Simulation summary

YPt₂Cu intermetallic (space group P4/mmm), neutral copper vacancy (V_Cu), 32-atom cell, from the pure elements
functional: DFT-PBEsol
remark: doubtful
energy of formation: 0.88 eV